{"compound": "amorphous InGaZnO4 cooled from the melt at 270 K/ps", "system": "O atom (bonded to 1 Ga and 3 Zn; 2.97 Å from the defect) at interstitial H (charge -1; as H on metal; nearest metals Zn at 1.7 Å, In at 1.9 Å, Zn at 2.6 Å, Ga at 2.8 Å and Ga at 3.0 Å)", "method": "LAK on r2SCAN geometries", "remark": "such values missed their lab check; a learned potential made the glass; usually not the lowest form at this charge", "C_Q (e²qQ/h) of ¹⁷O [MHz]": -3.39}
{"compound": "a-InZnO (In:Zn = 1:1)", "system": "O atom (bonded to 4 In at 2.12 to 2.32 Å), non-defective cell, melt-quench realization 4", "method": "HSE06 on r2SCAN geometries", "remark": "such values missed their lab check; a learned potential made the glass", "C_Q (e²qQ/h) of ¹⁷O [MHz]": -1.71}
{"compound": "amorphous phase of In-Ga-Zn-O with 1:1:4 cation stoichiometry", "system": "O atom (bonded to 2 Ga and 2 Zn at 1.87 to 2.12 Å), non-defective cell, melt-quench realization 2", "method": "r2SCAN with semicore states", "remark": "such values missed their lab check; a learned potential made the glass", "C_Q (e²qQ/h) of ¹⁷O [MHz]": 2.89}
{"compound": "a-InGaO (In:Ga = 1:5)", "system": "O atom (bonded to 1 In and 2 Ga; 3.93 Å from the defect) at interstitial H (charge +1; as a hydroxyl; nearest metals Ga at 2.5 Å, Ga at 2.5 Å, Ga at 2.7 Å, Ga at 2.8 Å and Ga at 3.1 Å)", "method": "LAK on r2SCAN geometries", "remark": "such values missed their lab check; a learned potential made the glass", "C_Q (e²qQ/h) of ¹⁷O [MHz]": 5.21}
{"compound": "amorphous In-Ga-Zn oxide (In:Ga:Zn = 4:2:3)", "system": "O atom (bonded to 2 In and 2 Zn at 1.98 to 2.13 Å), defect-free, quenched sample 4", "method": "LAK on r2SCAN geometries", "remark": "such values missed their lab check; a learned potential made the glass", "C_Q (e²qQ/h) of ¹⁷O [MHz]": 2.92}
{"compound": "amorphous phase of In-Ga-Zn-O with 3:1:1 cation stoichiometry", "system": "O atom (bonded to 3 In and 1 Zn; 3.06 Å from the defect) at interstitial H (charge -1; as H on metal; nearest metals In at 1.8 Å, Ga at 1.9 Å, In at 2.8 Å, In at 3.0 Å and In at 3.2 Å)", "method": "r²SCAN", "remark": "such values missed their lab check; a learned potential made the glass; usually not the lowest form at this charge", "C_Q (e²qQ/h) of ¹⁷O [MHz]": -2.18, "η_Q": 0.73}
{"compound": "a-InZnO (In:Zn = 1:3)", "system": "O atom (bonded to 2 In and 2 Zn; 2.71 Å from the defect) at interstitial H (charge -1; as H on metal; nearest metals In at 2.0 Å, In at 2.1 Å, Zn at 2.4 Å, Zn at 2.6 Å and Zn at 2.7 Å)", "method": "HSE06 on r2SCAN geometries", "remark": "such values missed their lab check; a learned potential made the glass; usually not the lowest form at this charge", "C_Q (e²qQ/h) of ¹⁷O [MHz]": -1.44}
{"compound": "a-InGaO (In:Ga = 1:1)", "system": "O atom (bonded to 3 Ga at 1.83 to 2.14 Å), non-defective cell, melt-quench realization 4", "method": "LAK on r2SCAN geometries", "remark": "such values missed their lab check; a learned potential made the glass", "C_Q (e²qQ/h) of ¹⁷O [MHz]": 5.89}
{"compound": "amorphous In-Zn oxide (In:Zn = 5:1)", "system": "O atom (bonded to 3 In; 2.77 Å from the defect) at an O vacancy holding one H (charge +1; as H on metal; the missing O was bonded to 3 In and 1 Zn; nearest metals In at 2.0 Å, Zn at 2.5 Å, In at 2.6 Å, In at 2.8 Å and In at 3.0 Å)", "method": "r²SCAN", "remark": "such values missed their lab check; a learned potential made the glass", "C_Q (e²qQ/h) of ¹⁷O [MHz]": 5.49, "η_Q": 0.53}
{"compound": "amorphous phase of In-Ga-Zn-O with 1:3:6 cation stoichiometry", "system": "O atom (bonded to 4 Zn at 1.92 to 2.02 Å), non-defective cell, melt-quench realization 2", "method": "HSE06 on r2SCAN geometries", "remark": "such values missed their lab check; a learned potential made the glass", "C_Q (e²qQ/h) of ¹⁷O [MHz]": 0.71}
{"compound": "amorphous phase of In-Ga-Zn-O with 1:1:2 cation stoichiometry", "system": "O atom (bonded to 1 In, 1 Ga and 2 Zn at 1.91 to 2.21 Å), non-defective cell, melt-quench realization 1", "method": "HSE06 on r2SCAN geometries", "remark": "such values missed their lab check; a learned potential made the glass; the sign means little, as η is near 1", "C_Q (e²qQ/h) of ¹⁷O [MHz]": -2.13}
{"compound": "In2O3 in the amorphous state", "system": "O atom (bonded to 3 In at 2.06 to 2.21 Å), non-defective cell, melt-quench realization 4", "method": "HSE06 on r2SCAN geometries", "remark": "such values missed their lab check; a learned potential made the glass", "C_Q (e²qQ/h) of ¹⁷O [MHz]": 5.01}
{"compound": "a-GaZnO (Ga:Zn = 2:1)", "system": "O atom (bonded to 2 Ga and 1 Zn; 2.34 Å from the defect) at an O vacancy holding one H (charge -1; as H on metal; the missing O was bonded to 3 Ga; nearest metals Ga at 1.9 Å, Ga at 1.9 Å, Ga at 2.3 Å, Zn at 3.2 Å and Ga at 3.3 Å)", "method": "r²SCAN", "remark": "such values missed their lab check; a learned potential made the glass; metals trap two of the electrons, and in HSE06 such forms are almost never as stable as charge +1; the sign means little, as η is near 1", "C_Q (e²qQ/h) of ¹⁷O [MHz]": 3.98, "η_Q": 0.93}
{"compound": "amorphous phase of In-Ga-Zn-O with 4:1:1 cation stoichiometry", "system": "O atom (bonded to 4 In; 2.80 Å from the defect) at interstitial H (charge -1; as a hydroxyl; nearest metals Ga at 2.4 Å, In at 2.6 Å, In at 2.7 Å, In at 2.8 Å and In at 3.2 Å)", "method": "LAK on r2SCAN geometries", "remark": "such values missed their lab check; a learned potential made the glass; metals trap two of the electrons, and in HSE06 such forms are almost never as stable as charge +1; includes a lasting rearrangement of the glass", "C_Q (e²qQ/h) of ¹⁷O [MHz]": -2.58}
{"compound": "amorphous In-Ga oxide (In:Ga = 1:2)", "system": "O atom (bonded to 2 In and 1 Ga; to 2 In and 2 Ga without the defect; 2.33 Å from the defect) at an O vacancy holding one H (charge +1; as H on metal; the missing O was bonded to 1 In and 2 Ga; nearest metals Ga at 1.9 Å, Ga at 2.0 Å, In at 2.3 Å, In at 3.3 Å and Ga at 3.5 Å)", "method": "r²SCAN", "remark": "such values missed their lab check; a learned potential made the glass", "C_Q (e²qQ/h) of ¹⁷O [MHz]": 5.62, "η_Q": 0.19}
{"compound": "amorphous phase of In-Ga-Zn-O with 10:1:1 cation stoichiometry", "system": "O atom (bonded to 2 In and 1 Ga; 3.65 Å from the defect) at an O vacancy (charge +2; the missing O was bonded to 3 In; nearest metals In at 1.7 Å, In at 2.3 Å, In at 2.4 Å, In at 3.1 Å and In at 3.3 Å)", "method": "HSE06 on r2SCAN geometries", "remark": "such values missed their lab check; a learned potential made the glass; includes a lasting rearrangement of the glass; the sign means little, as η is near 1", "C_Q (e²qQ/h) of ¹⁷O [MHz]": 5.20}
{"compound": "amorphous phase of In-Ga-Zn-O with 3:2:1 cation stoichiometry", "system": "O atom (bonded to 2 In and 1 Zn at 1.95 to 2.16 Å), non-defective cell, melt-quench realization 2", "method": "HSE06 on r2SCAN geometries", "remark": "such values missed their lab check; a learned potential made the glass", "C_Q (e²qQ/h) of ¹⁷O [MHz]": 3.27}
{"compound": "amorphous phase of In-Ga-Zn-O with 3:1:2 cation stoichiometry", "system": "O atom (bonded to 3 In and 1 Zn; 3.05 Å from the defect) at interstitial H (charge -1; as H on metal; nearest metals Zn at 1.7 Å, Zn at 1.7 Å, In at 3.0 Å, In at 3.2 Å and Ga at 3.3 Å)", "method": "HSE06 on r2SCAN geometries", "remark": "such values missed their lab check; a learned potential made the glass; the structure isn't a minimum in HSE06; usually not the lowest form at this charge; includes a lasting rearrangement of the glass", "C_Q (e²qQ/h) of ¹⁷O [MHz]": 1.50}
{"compound": "amorphous phase of In-Ga-Zn-O with 2:3:1 cation stoichiometry", "system": "O atom (bonded to 3 Ga and 1 Zn; 3.54 Å from the defect) at an O vacancy holding one H (charge +1; as H on metal; the missing O was bonded to 1 In and 2 Ga; nearest metals Ga at 1.7 Å, In at 2.0 Å, Ga at 2.8 Å, Ga at 2.9 Å and Ga at 3.3 Å)", "method": "LAK on r2SCAN geometries", "remark": "such values missed their lab check; a learned potential made the glass", "C_Q (e²qQ/h) of ¹⁷O [MHz]": -1.57}
{"compound": "amorphous In-Ga-Zn oxide (In:Ga:Zn = 2:1:2)", "system": "O atom (bonded to 2 Ga and 1 Zn; to 1 In and 2 Ga without the defect; 1.82 Å from the defect) at interstitial H (charge +1; as a hydroxyl; nearest metals In at 2.5 Å, Ga at 2.7 Å, In at 2.7 Å, In at 2.9 Å and Ga at 2.9 Å)", "method": "r²SCAN", "remark": "such values missed their lab check; a learned potential made the glass", "C_Q (e²qQ/h) of ¹⁷O [MHz]": 2.42, "η_Q": 0.68}
{"compound": "a-GaZnO (Ga:Zn = 1:1)", "system": "O atom (bonded to 2 Ga and 1 Zn at 1.83 to 1.98 Å) (the lower in coupling of 2 such), non-defective cell, melt-quench realization 1", "method": "LAK on r2SCAN geometries", "remark": "such values missed their lab check; a learned potential made the glass", "C_Q (e²qQ/h) of ¹⁷O [MHz]": 4.27}
{"compound": "amorphous In-Ga-Zn oxide (In:Ga:Zn = 5:1:3)", "system": "O atom (bonded to 1 In, 1 Ga and 1 Zn; 2.78 Å from the defect) at interstitial H (charge -1; as a hydroxyl; nearest metals Zn at 2.4 Å, Ga at 2.5 Å, In at 2.6 Å, In at 2.7 Å and In at 2.8 Å)", "method": "LAK on r2SCAN geometries", "remark": "such values missed their lab check; a learned potential made the glass; metals trap two of the electrons, and in HSE06 such forms are almost never as stable as charge +1", "C_Q (e²qQ/h) of ¹⁷O [MHz]": 4.32}
{"compound": "amorphous phase of In-Ga-Zn-O with 2:1:1 cation stoichiometry", "system": "O atom (bonded to 2 In and 1 Ga; 2.65 Å from the defect) at an O vacancy holding two H (charge 0; as two H on metals; the missing O was bonded to 3 In and 1 Zn; nearest metals In at 2.0 Å, In at 2.2 Å, In at 2.3 Å, Zn at 3.1 Å and Ga at 3.6 Å)", "method": "r²SCAN", "remark": "such values missed their lab check; a learned potential made the glass", "C_Q (e²qQ/h) of ¹⁷O [MHz]": 4.97, "η_Q": 0.45}
{"compound": "amorphous In-Ga-Zn oxide (In:Ga:Zn = 5:1:6)", "system": "O atom (bonded to 3 In and 1 Zn; 3.18 Å from the defect) at an O vacancy (charge +2; the missing O was bonded to 1 In, 1 Ga and 2 Zn; nearest metals In at 2.2 Å, Zn at 2.6 Å, Zn at 2.8 Å, Ga at 2.9 Å and Zn at 3.0 Å)", "method": "HSE06 on r2SCAN geometries", "remark": "such values missed their lab check; a learned potential made the glass; the structure isn't a minimum in HSE06", "C_Q (e²qQ/h) of ¹⁷O [MHz]": -2.77}
{"compound": "amorphous In-Ga-Zn oxide (In:Ga:Zn = 2:1:3)", "system": "O atom (bonded to 3 In and 1 Zn; to 2 In and 2 Zn without the defect; 3.20 Å from the defect) at interstitial H (charge +1; as a hydroxyl; nearest metals Zn at 2.4 Å, Zn at 2.4 Å, In at 2.7 Å, In at 2.8 Å and In at 2.8 Å)", "method": "HSE06 on r2SCAN geometries", "remark": "such values missed their lab check; a learned potential made the glass", "C_Q (e²qQ/h) of ¹⁷O [MHz]": 1.99}
{"compound": "a-InZnO (In:Zn = 2:1)", "system": "O atom (bonded to 4 In; 1.73 Å from the defect) at interstitial H (charge -1; as a hydroxyl; nearest metals In at 2.3 Å, Zn at 2.3 Å, In at 2.4 Å, In at 2.5 Å and In at 2.9 Å)", "method": "HSE06 on r2SCAN geometries", "remark": "such values missed their lab check; a learned potential made the glass; it may ionize in a larger cell; metals trap two of the electrons, and in HSE06 such forms are almost never as stable as charge +1; includes a lasting rearrangement of the glass", "C_Q (e²qQ/h) of ¹⁷O [MHz]": -1.92}